Computed values

Crystal & Space group & Method & Volume [Å³/atom] \\
\hline
tetragonal HfIr$_5$Ga$_2$ & I4/mmm & DFT-r2SCAN & 15 \\
monoclinic Hg$_2$(SO$_4$)F$_2$ & C2/c & HSE06+D3 & 12 \\
tetragonal KMnS$_2$ & I$\bar{4}$2d & DFT-r2SCAN & 24 \\
monoclinic Al$_3$BN$_4$ & Cm & r²SCAN+rVV10 & 9 \\